First-principles data

DFT-LDA gives GaSnTe (R3̄m) a density of states within about 0.2 eV of the Fermi level of 0.126 states/eV per atom, a shear modulus (Hill average) of 15.41 GPa, a Young's modulus (Hill average) of 39.95 GPa, an elastic constant C11 of 59.55 GPa, an elastic constant C12 of 24.95 GPa and an elastic constant C13 of 19.47 GPa.
r2SCAN meta-GGA predicts that Zr₂VMnGe₂ (P4̄m2) (remark: doubtful) has a density of states within about 0.2 eV of the Fermi level of 0.391 states/eV per atom, a spin polarisation near the Fermi level of -2.73 % and a largest spin moment on one atom of 3.009 μB.
r2SCAN meta-GGA gives a (100)-oriented surface of Fe₇Ir (I4/mmm) (film 6.0 angstroms in thickness) a density of states within about 0.2 eV of the Fermi level of 0.859 states/eV per atom and a largest spin moment on one atom of 3.118 μB.
WC predicts that a thin (110)-oriented layer of BaPdGa (with a thickness of about 10 Å, orientation given in the ordered crystal's own axes) has a density of states within about 0.2 eV of the Fermi level of 0.625 states/eV per atom.
DFT-LDA predicts that a (0001)-oriented surface of Sc₃Rh₂ (P3̄m1) (film 16.6 angstroms in thickness) has a density of states within about 0.2 eV of the Fermi level of 0.774 states/eV per atom.
vdW-DF3-opt2 predicts that a (010)-oriented surface of PtNiZn₃ (C2/c) (film 13.6 angstroms in thickness) has a density of states within about 0.2 eV of the Fermi level of 0.307 states/eV per atom.
DFT (PBEsol) predicts that the (001) surface of ScAu8Ga2 (P-1) (14.8 Å film) has a density of states within about 0.2 eV of the Fermi level of 0.339 states/eV per atom.
SCAN+rVV10 gives the (001) surface of Sc2N (I41/amd) (7.1 Å film) a density of states within about 0.2 eV of the Fermi level of 1.191 states/eV per atom.
BEEF-vdW gives a thin (010)-oriented layer of Ag₂Cu₂TeO₆ (with a thickness of about 9 Å, orientation given in the ordered crystal's own axes) (remark: not the ground state) a density of states within about 0.2 eV of the Fermi level of 0.310 states/eV per atom, a spin polarisation near the Fermi level of -70.03 % and a largest spin moment on one atom of 0.576 μB.
r2SCAN meta-GGA predicts that the (110) surface of Co2PtPd (P4/mmm) (5.6 Å film) has a density of states within about 0.2 eV of the Fermi level of 0.878 states/eV per atom, a spin polarisation near the Fermi level of -69.95 % and a largest spin moment on one atom of 2.264 μB.
HSE06 hybrid DFT predicts that a (110)-oriented surface of Nb₃Au (P4/mmm) (film 7.1 angstroms in thickness) has a density of states within about 0.2 eV of the Fermi level of 0.652 states/eV per atom.
DFT-LDA predicts that Ca₄Pt₂Pd (R3̄m) has a density of states within about 0.2 eV of the Fermi level of 0.323 states/eV per atom.
DFT (PBEsol) gives a (110)-oriented surface of Sc₅As₄Se (I4/m) (film 18.1 angstroms in thickness) a density of states within about 0.2 eV of the Fermi level of 0.238 states/eV per atom.
v2-sregTM gives a (010)-oriented surface of Sr₂CaAu (Pnma) (film 10.3 angstroms in thickness) a density of states within about 0.2 eV of the Fermi level of 0.947 states/eV per atom.
r2SCAN meta-GGA gives the (0001) surface of Au2Sn3 (P63/mmc) (6.6 Å film) a density of states within about 0.2 eV of the Fermi level of 0.509 states/eV per atom.
r2SCAN meta-GGA predicts that a (110)-oriented surface of Hf₂RhZn (P4/mmm) (film 11.6 angstroms in thickness) has a density of states within about 0.2 eV of the Fermi level of 0.778 states/eV per atom.
DFT (PBEsol) gives the (110) surface of Ti4Ru5Ga (P4/mmm) (4.3 Å film) a density of states within about 0.2 eV of the Fermi level of 1.112 states/eV per atom.
HSE06 hybrid DFT gives WCo₂Ni (I4̄m2) a density of states within about 0.2 eV of the Fermi level of 0.433 states/eV per atom, a spin polarisation near the Fermi level of 40.09 % and a largest spin moment on one atom of 1.942 μB.
r2SCAN+SOC predicts that a sheet of SnSb3Te6 (Cm) (1 layer) has a density of states within about 0.2 eV of the Fermi level of 0.370 states/eV per atom.
HISS predicts that a (112̄0)-oriented surface of Au₅In₂Sb₂ (P3̄m1) (film 8.2 angstroms in thickness) has a density of states within about 0.2 eV of the Fermi level of 0.337 states/eV per atom.
r2SCAN meta-GGA predicts that the (100) surface of Au4CuGa (Cmmm) (8.3 Å film) has a density of states within about 0.2 eV of the Fermi level of 0.280 states/eV per atom.
HSE06 hybrid DFT gives the (101) surface of PdTl2 (I4/mcm) (8.7 Å film) a density of states within about 0.2 eV of the Fermi level of 0.444 states/eV per atom.
MVS predicts that the (010) surface of Hf3PTe3 (P21/m) (3.8 Å film) has a density of states within about 0.2 eV of the Fermi level of 0.403 states/eV per atom.
HSE06 hybrid DFT gives the (100) surface of Pd7InSb2As2 (C2/m) (8.1 Å film) a density of states within about 0.2 eV of the Fermi level of 0.269 states/eV per atom.
DFT (PBEsol) predicts that a (110)-oriented surface of Y₃Pd₂Al (P4/mmm) (film 9.8 angstroms in thickness) has a density of states within about 0.2 eV of the Fermi level of 0.621 states/eV per atom.
DFT (PBEsol) predicts that a (100)-oriented surface of BaPdSiGe₂ (I4mm) (film 6.8 angstroms in thickness) (remark: doubtful) has a density of states within about 0.2 eV of the Fermi level of 0.492 states/eV per atom.
DFT (PBEsol) gives a thin (0001)-oriented layer of TiGe₂ (≈11 Å thick, Ti → Ta substitution at the outermost Ti sites) a density of states within about 0.2 eV of the Fermi level of 0.753 states/eV per atom.
LDA+U predicts that a 2D form of MnSeF (P3m1) (3-layer stack) has a density of states within about 0.2 eV of the Fermi level of 0.394 states/eV per atom, a spin polarisation near the Fermi level of 60.65 % and a largest spin moment on one atom of 4.302 μB.
HSE12s gives a (101)-oriented surface of CaFe₂Si₂ (I4/mmm) (film 10.8 angstroms in thickness) a density of states within about 0.2 eV of the Fermi level of 0.328 states/eV per atom, a spin polarisation near the Fermi level of 28.04 % and a largest spin moment on one atom of 3.291 μB.
r2SCAN+SOC predicts that Au₃Cu₂Zn₃ (P6̄2m) has a density of states within about 0.2 eV of the Fermi level of 0.272 states/eV per atom.
rev-vdW-DF2 predicts that a (101̄0)-oriented surface of Mg₂ScPd₂ (P3̄m1) (film 11.7 angstroms in thickness) has a density of states within about 0.2 eV of the Fermi level of 0.466 states/eV per atom.
r2SCAN+rVV10 predicts that the (11-20) surface of Ru5Ni3 (P-6m2) (5.3 Å film) has a density of states within about 0.2 eV of the Fermi level of 1.585 states/eV per atom.